Calculated properties

formula, space group, system, method, remark, result, observed
HfZrTiN₃ (010), "Imm2, No. 44", 4.4 Å film, r2SCAN+SOC, -, density of states within about 0.2 eV of the Fermi level 0.510 states/eV per atom, -
Ta₂ReRu (110), "Fm3̄m, No. 225", 9.0 Å film, PBEsol, -, calculated band gap 0.00 eV, -
BaCoNiAs₂, "I4̄m2, No. 119", -, PBEsol, -, density of states within about 0.2 eV of the Fermi level 0.946 states/eV per atom; spin polarisation near the Fermi level -16.29 %; largest spin moment on one atom 0.659 μB, -
HfTiO₄, "P2₁2₁2, No. 18", -, RPBE, -, calculated smallest direct gap 2.667 eV, -
rutile TiO2, P42/mnm, "In substituting for Ti, 25% In", PBEsol, -, lattice constant a 4.675 Å; lattice constant c 3.041 Å; mean distance from the doped site to its 6 nearest neighbours 2.130 Å; change in volume per atom 6.999 %, -
WSSe, R3m, "sheet, 2 layers", HSE06@PBE, doubtful, electron affinity 4.26 eV, -
Mg₃Zn₂O₅ (001), "Immm, No. 71", 15.0 Å film, rigid-ion Morse (force field), -, surface energy 1.99 J/m2, -
Mo3SeS5, -, sheet, r2SCAN+rVV10, doubtful, electron affinity 4.44 eV, -
Na₂CdSnSe₄ (010), "C2/m, No. 12", 4.0 Å film, PBE0@PBE, -, electron affinity 2.94 eV, -
InBAsP, I212121, -, MACE-MPA-0 (machine-learned potential), -, shear modulus (Hill average) 22.78 GPa; Young's modulus (Hill average) 61.42 GPa; highest zone-centre vibration of the computed cell 447.4 cm⁻¹; energy of mixing from InBAs2 and InBP2 in the P-4m2 structure -14.41 meV/atom; Poisson's ratio (Hill average) 0.348; Vickers hardness (empirical estimate) 3.440 GPa, -
KInTe2, I4/mcm, "(101) surface, 8.5 Å film", PBE, -, electron affinity 3.40 eV, -
ZrBr4, P2/c, -, r2SCAN+D3(BJ), -, energy of formation -1.82 eV/atom, ZrBr4 (Pa-3): formation enthalpy = -761 kJ/mol (298 K)